First-principles data

We ran PET-MAD-S 1.6 (machine-learned potential) on SrCaAgMg intermetallic in P-1, no. 2 (SL with (m, n) = (2, 2)) (remark: doubtful: it relaxed to a cell whose proportions differ from the given one's by over 8%) and found that its energy of formation is -0.15 eV per atom.